cubic FeNi in #221, on the lattice of FePd
functional: EAM (force field)
remark: without LO-TO splitting
highest phonon wavenumber at q = 0 (without LO–TO splitting): 200 cm-1

trigonal ordered Hg₀.₅Zn₀.₅S in #156, -1.6% uniaxial strain along [0001]
functional: Stillinger-Weber (force field)
lowest zone-center optical phonon frequency (negative if imaginary): 80.92 cm-1

ordered Ta₀.₅Nb₀.₅SSe, 2D form, +0.8% biaxial strain in its plane
functional: PBE
calculated VBM–CBM gap: 0.00 eV

monoclinic sodium aurate (NaAuO₂) in #12
functional: PBE
calculated lowest direct bandgap: 1.502 eV

orthorhombic MgPbO₂ in #38, -0.5% biaxial strain in the (010) plane
functional: PBE
calculated lowest direct bandgap: 1.201 eV

orthorhombic ordered In₀.₂₅Ga₀.₇₅P₀.₇₅Sb₀.₂₅ in #25, -1.2% uniaxial strain along [100]
functional: optB88-vdW
mean atomic volume: 24.5 Å3/atom

hexagonal rhenium trioxide (ReO₃) in #182, +1.5% biaxial strain in the (0001) plane
functional: MACE-MPA-0 (machine-learned potential)
remark: without LO-TO splitting
highest phonon wavenumber at q = 0 (without LO–TO splitting): 810 cm-1

pilsenite (Bi4Te3) in R-3m, +3% biaxial strain in the (0001) plane
functional: PBE
perpendicular strain ε⊥ along the (0001) normal: -3.545 %